According to PBE0-D3(BJ)//ωB97X-D3(BJ), the reactant complex of the gas-phase ligand exchange NiCl2 + AlH(CH3)2 → NiHCl + Al(CH3)2Cl (triplet) (remark: not checked against measurements) has an enthalpy relative to the separated reactants at 298 K of -121.4 kJ/mol. According to HSE06 on r2SCAN+rVV10 geometries, 2H-MoSe2 (P63/mmc) with Ti on 4.17% of the Mo sites (6.7×10²⁰ cm⁻³) (bulk layered crystal, periodic array of neutral dopants, at the undoped r2SCAN+rVV10 lattice, no spin-orbit coupling) (remark: not checked against measurements; its carriers are neither clearly free nor bound; the valence band edge is ill-defined) has a theoretical mean in-gap impurity-band position ⟨EIB⟩ − E_VBM of 0.14 eV, a theoretical minimum energy E_min of the impurity-derived gap states (vs. VBM) of 0.10 eV, a theoretical upper edge of the in-gap impurity band relative to the VBM of 0.25 eV, a degree of filling of the impurity band in the forbidden gap of 3 %, a weight of the in-gap impurity states on the Ti site of 12 % and a weight of the in-gap impurity band on the neighbors of Ti of 10 %. According to hybrid DFT (HSE06), Ca on Ga's site next to a vacancy of O in β-Ga2O3 (C2/m) (charge +3, spin 1, on the Ga site with 4 O at a mean 1.84 Å and the O site with 3 Ga at a mean 1.91 Å, about C1 symmetry, nucleus: Ga with 4 O at 1.82 to 1.86 Å, 3.38 Å from the atom with the most spin) has a Voronoi spin population of the atom of -0.002 electrons, a PAW-sphere s spin population of the atom of -0.001 electrons, a p-orbital spin population in the atom's PAW sphere of -0.001 electrons and a Nd↑ − Nd↓ in the atom's PAW sphere of 0.001 electrons. At the RPBE//rev-vdW-DF2 level, Si3H8 adsorbed on Si-terminated NbSi2(10-12) with 13.7 × 10¹⁴ atoms/cm² of predeposited Si (in-plane cell area 1.53 nm²) (remark: the same calculation in rev-vdW-DF2 missed its lab check on clean surfaces; an adsorbed state may be short-lived; it may split as it lands; the layer has a lower arrangement that the search missed; it binds differently on the clean surface) shows a coverage-induced change in adsorption energy from the clean surface (positive if weaker) of 0.51 eV. At the r2SCAN molecular dynamics level, one impact of a neutral 25 eV Ar atom on bare amorphous InGaZnO4 (normal impact, in-plane distance from the aim point 1.57 Å for Ga (depth 1.9 Å) and 1.76 Å for O (depth 2.2 Å), sample at 0 K, depths referenced to the topmost host atom, negative outward) (remark: one trajectory, not a mean; a learned potential made the glass) shows a potential energy gained by the system at time 1.2 fs of -0.02 eV, a potential energy gained by the system at time 7.1 fs of -0.01 eV, a potential energy gained by the system at time 13 fs of 0.12 eV, a potential energy gained by the system at time 19 fs of 0.71 eV, a potential energy gained by the system at time 25.1 fs of 3.04 eV and a potential energy gained by the system at time 30.3 fs of 5.12 eV. At the PBEsol on r2SCAN geometries level, nickel diffusing interstitially in tantalum diboride (TaB2) (#191) (remark: not checked against measurements) shows a true interstitial energy above the ground-state configuration on a host lattice site of 2.72 eV. According to RPBE on rescaled r2SCAN geometries, a free-standing 0.43 nm thick (11-20) film of Al3Ir (P63/mmc) (2 atomic layers) has an electronic density of states at the Fermi energy, N(EF) of 0.386 states/(eV atom). At the DFT (r2SCAN) level, hexagonal InN (P63mc) in which O substitutes for 2.78% of the N (dopant concentration 8.9×10²⁰ cm⁻³) (periodic neutral impurities, r2SCAN lattice of the undoped host, spin-orbit coupling neglected) (remark: not checked against measurements) shows a Fermi energy referenced to the CBM (RBA, dopant-free host, same electron density) of 1.582 eV and a rigid-band DOS at EF of the host at the same n-type carrier concentration of 1.7e+21 per eV per cm³. At the DFT (r2SCAN) level, the Ga_Ge–H_i pair in germanium (Ge) (at the measured lattice, charge 0, Cs but nearly C3v symmetry, local vibrational mode: the 3rd highest of 3) (remark: less sure, as it changed much with one k-point) shows a kinetic energy distribution (KED) fraction for the H atom in the defect of 0.33, a fraction of the mode's kinetic energy on a Ga atom 1.70 Å from the defect's H atom of 0.18, a fraction of the mode's kinetic energy on a nearby Ge atom (larger contribution of 2 such atoms) of 0.11, a normalised kinetic energy distribution (KED) weight of the Ge atom contributing less to the mode out of 2 nearby of 0.10, a fraction of the mode's kinetic energy on a Ge atom 1.57 Å from the defect's H atom of 0.03 and an angle between ⟨110⟩ and the displacement of the defect H atom of 16 degrees. At the HSE06-D3(BJ)//r2SCAN+rVV10 level, the reaction O-H* + SiMe2(OMe)2 → O-SiMe2(OMe)* + MeOH (first ligand exchange) on hydroxylated α-Al2O3(0001), with 15.3 bridging OH per nm² (1.37 nm² cell) shows a theoretical gap between the highest occupied and lowest unoccupied levels of the unreacted thin slab (surface states included) of 5.65 eV, a position of the slab's highest filled level on the vacuum scale prior to the reaction step of -6.32 eV, a vacuum-referenced LUMO level of the slab prior to the reaction of -0.67 eV, a theoretical gap between the highest occupied and lowest unoccupied levels of the thin slab at the transition state (surface states included) of 5.67 eV, a theoretical thin-slab Eg including surface states after reaction and desorption of any gaseous byproduct of 5.52 eV and a slab HOMO energy vs. vacuum after reaction (any gas-phase product removed) of -6.16 eV. According to ωB97X-D3(BJ), gaseous SbH2(NEt2)⁻ (doublet, anion of: (diethylamido)dihydridoantimony) (remark: the ion is at best metastable) has a Sb partial atomic charge (Hirshfeld) of -0.17 e, a lowest Hirshfeld charge of any monatomic H ligand on the Sb centre of -0.18 e, a Hirshfeld charge of the most positive terminal H attached to the central Sb of -0.10 e, a diethylamido (NEt2) Hirshfeld group charge of -0.55 e, a Hirshfeld spin density on Sb of 0.62 and a minimum spin population (Hirshfeld) of a terminal hydrogen atom bound to the central antimony of 0.02. According to DD-RSH-CAM, Pt_Hf in ordered Hf0.5Zr0.5O2 (#2) (atomically ordered alloy) has a nearest-neighbor Pt-O distance (charge state +2) of 1.92 Å, a Pt dopant offset from the lattice site at q = +2 of 0.07 Å, a nearest-neighbor Pt-O distance (charge state +1) of 1.95 Å, a Pt dopant offset from the lattice site at q = +1 of 0.34 Å, a nearest-neighbor Pt-O distance (charge state 0) of 1.94 Å and a Pt dopant offset from the lattice site at q = 0 of 0.29 Å. At the DD-PBE0 on r2SCAN geometries level, interstitially incorporated Co in amorphous MgSiO3 (q = +1 e, averaged over the simulation cells) (remark: not checked against measurements; a learned potential made the glass) shows a migration barrier over 10 Å from the lowest-energy site of 1.71 eV. According to r2SCAN+rVV10, a shorted FeCAP made of (001)-oriented Pca21 Hf0.5Zr0.5O2 and (100)-oriented, oxygen-terminated IrO2 electrodes (8 cation planes thick, ordered alloy, rutile IrO2 strained to fit the film, abrupt single-domain model, polarization counted from cubic fluorite, with 1/2 O removed and 1/2 F added for each outermost cation at its top interface, polarized toward the top interface, at the interface that the polarization points toward) (remark: not checked against measurements; an electrode reconstructed; the film became distorted at an interface; the film reconstructed here) has a surface density of contacts between the film's O and the electrode's Ir of 3.8 per nm², a shortest distance from a film oxygen atom to an electrode iridium atom of 2.03 Å, a ⟨d⟩ of O(film)–Ir(electrode) contacts of 2.04 Å, a surface density of contacts between the film's Hf and the electrode's O of 6.3 per nm², a shortest distance from a film hafnium atom to an electrode oxygen atom of 2.07 Å and a ⟨d⟩ of Hf(film)–O(electrode) contacts of 2.12 Å. According to binary-encounter-Bethe (BEB) theory on G0W0 levels//ωB97X-D3(BJ), gaseous SiH2I2 (name: diiodosilane) (remark: not checked against measurements) has an energy of the electron-impact ionisation cross-section maximum of 54 eV. According to vdW-DF2, the CF2 adsorbate on a bare (001)-oriented slab of β-Mo2N-structured tetragonal W2N (non-dissociative adsorption, θ = 0.68 nm⁻²) (remark: the surface is metastable, as it has a lower form; at best metastable, as a reacted form is lower in r2SCAN+rVV10) has a shortest C(adsorbate)-W(surface) bond length of 2.07 Å. At the DFT (r2SCAN) level, the substitutional-interstitial Ti-N pair (Ti on the Co site) in cobalt (Co) (#225) (cell with 108 lattice sites, defect–defect distance 3.08 Å, 3 bridging host atoms, N 6-fold coordinated to Co) shows a shortest N-Co interatomic distance of 1.86 Å. At the BEEF-vdW on rev-vdW-DF2 geometries level, an ordered monolayer of the phosphonic acid C12H24F3O3P (R-PO(OH)2 → RPO3H* + ½ H2, R = 12,12,12-trifluorododecyl) on clean copper (100) surface (3.16 molecules per square nanometre, with 1 in the computational cell) (remark: not checked against measurements) shows a monolayer formation energy per molecule from the uncoated substrate and the vapor (negative values favorable) of -2.05 eV and a work function of the bare surface of 4.73 eV. According to DFT-PBEsol, the polar Pca2₁ phase of ZrO2 with 3.12 cat.% Sr and 3.12 cat.% W (stress-free, single Zr30SrWO64 special quasirandom structure, collective polarization reversal through the nonpolar tetragonal intermediate) (remark: not checked against measurements) has a ΔEsw (switching barrier) of 33.8 meV per formula unit, an energy offset of the reversed-polarization state from the starting state, without dopant migration of -6.0 meV per formula unit and a spontaneous polarization Ps (half the switched charge along c) of 53.1 μC/cm². According to r2SCAN ΔSCF on r2SCAN+rVV10 geometries, a surface Rh atom (bonded to 9 Rh, and to Cl and W of the adsorbate; 0.1 Å above the adsorbate-free surface's top heavy atom) beside reacted WOCl4 (split into Cl2OW (on Rh) and 2 × Cl (on Rh)) on bare Rh(111) surface (θ = 1.01 nm⁻²) (remark: its lab check passed, but had no case like this; other products may be lower) has a Rh 3d5/2 BE (vs. EF, one-point calibration to experiment) of 307.12 eV, a Rh 3d5/2 chemical shift referenced to the substrate's own Rh 3d5/2 line of -0.10 eV, an initial-state contribution to the substrate-referenced rhodium 3d5/2 binding-energy shift of -0.23 eV and a relaxation contribution to the Rh 3d5/2 chemical shift with respect to the substrate peak of 0.13 eV. According to transition-state theory on RPBE with PBEsol's prefactor, a single Hf adatom at a triangular-microfacet step edge (B step) on the (0001) face of Ti (remark: the same calculation in r2SCAN+rVV10 missed its lab check on barriers; the adatom is metastable, as it's lower once it enters or rearranges the surface; the prefactor is assumed, and may be tenfold off) has a step-edge exchange rate per path for adatom descent at 25 °C of 190000 s⁻¹, a step-edge exchange rate per path for adatom descent at 100 °C of 4.8e+06 s⁻¹, a step-edge exchange rate per path for adatom descent at 250 °C of 1.8e+08 s⁻¹ and a step-edge exchange rate per path for adatom descent at 400 °C of 1.4e+09 s⁻¹. At the r2SCAN+rVV10//rev-vdW-DF2 level, the reaction Al(CH3CH(CH2)CH3)3* → Al(CH3CH(CH2)CH3)2* + CH3CH(CH2)CH3* on Al/Ni-terminated NiAl(110) precovered with 1.2 acac per nm² (1.64 nm² cell, acac: acetylacetonate) (remark: the same calculation in rev-vdW-DF2 missed its lab check on clean surfaces' barriers; the saddle has no imaginary mode on a rigid slab) shows an activation energy (Ea) relative to the adsorbed reactant state of 0.23 eV and an apparent activation energy relative to the gas-phase reactant of -1.26 eV. At the DFT (r2SCAN) level, W migration by the vacancy mechanism in Ni3Si (Pm-3m) (on Ni's site, paired with a vacancy of Ni) (remark: not checked against measurements) shows an Eb(solute–vacancy), with Eb > 0 for attraction of 0.25 eV. According to hybrid DFT (HSE06), the Lu_Hf–Cu_i pair in monoclinic hafnium oxide (#14) (charge -1, spin 1/2, about C1 symmetry, nucleus: Lu with 7 O at 2.20 to 2.31 Å and 1 Cu at 2.64 Å, part of the defect, 2.64 Å from the atom with the most spin) (remark: this charge is never the stable one; the isotropic part lacks core polarization) has a smallest in absolute value of the three ¹⁷⁵Lu principal hyperfine couplings of -1.75 MHz, a principal ¹⁷⁵Lu hyperfine value (middle in size) of -2.01 MHz and a principal ¹⁷⁵Lu hyperfine value (largest in size) of -2.76 MHz. At the RPBE ΔSCF on r2SCAN+rVV10 geometries level, a Cl atom (bonded to W, and to Ir of the surface; Cl-W 2.58 Å, Cl-surface Ir 2.40 Å) of intact adsorbed WOCl4 on (2×2) phase of fcc-site O on Ir(111) at 1/4 ML coverage (θ = 0.98 nm⁻²) (remark: its lab check passed, but had no case like this; partly dissociated, with a bond stretched by over 18%; at best metastable, as a reacted form is lower; a bond of the surface opens) shows a Cl 2p3/2 BE (vs. EF, one-point calibration to experiment) of 198.08 eV. At the RPBE level, Si diffusion along the coincidence interface between Rh (111) and the Ta-terminated (0001) face of WC-type TaN (surface cell ratio 16:13, misorientation 13.9°, ε1 = 1.5% and ε2 = 1.5% in TaN) (remark: the same calculation in r2SCAN missed its lab check; an idealized interface; may depend on the cell's width; metastable, as the host can rebuild around the defect) shows a segregation energy referenced to the solute's lowest-energy site in bulk Rh (negative values favor segregation) of -0.02 eV. According to rev-vdW-DF2, the band of the O-H stretch of hydrogen-bonded OH bonded to Hf and Si (one mode per cell) at the reacting site before the step O-HfCl3* + MeNH2 → O-HfCl2(NHMe)* + HCl (earlier: HfCl4 binds at O-H and loses Cl as HCl) on α-cristobalite SiO2(101) with 4.9 single silanols per nm² (1.6 nm² cell) has a mean bond distance of the stretching bonds of 0.990 Å. According to DFT (r2SCAN), S_i in titanium monosilicide (TiSi) (#62) (at 1 bar S2, assuming no compound formation) (remark: not checked against measurements) has a log₁₀ ceq (dissolved S atoms per host atom, T = 100 °C) of -38.7, a log₁₀ ceq (dissolved S atoms per host atom, T = 400 °C) of -23.8 and a log₁₀ ceq (dissolved S atoms per host atom, T = 800 °C) of -16.9. At the hybrid DFT (HSE06) level, an O atom (bonded to 4 Hf at 2.06 to 2.44 Å; 4.1 Å from the defect's centre; 2.8 Å into the amorphous HfO2 from the interface) at interstitial O (charge -2; 0.3 Å into the amorphous SiO2 from the interface) in a stack of a-HfO2-coated a-SiO2 (remark: one small model of the interface; includes a wider rearrangement of the stack; atoms move off their sites) shows an IAO atomic charge of oxygen in the electronic ground state of -0.82 e. According to binary-encounter-Bethe (BEB) theory on G0W0 levels//ωB97X-D3(BJ), gaseous SnH2F (name: fluorodihydridotin) (remark: not checked against measurements) has an energy of the electron-impact ionisation cross-section maximum of 73 eV. According to CCSD(T)//ωB97X-D3(BJ), the gas-phase dissociative electron attachment e⁻ + Co(CO)(NO)(NCMe) → Co(CO)(NCMe)⁻ (rearranged) + NO (NCMe: acetonitrile) (remark: not checked against measurements; some of this molecule's thresholds have a large triples correction; a ground state's spin is unsure) has a thermochemical threshold Eth(0 K) of 1.07 eV. According to RPBE, interfacial diffusion of S at the Mo(110)/TiN(111) coincidence interface with Ti-terminated TiN (surface cell ratio 14:13, misorientation 0.8°, ε1 = 0.2% and ε2 = -2.7% in TiN) (remark: the same calculation in r2SCAN missed its lab check; an idealized interface) has a segregation energy referenced to the solute's lowest-energy site in bulk Mo (negative values favor segregation) of -1.28 eV.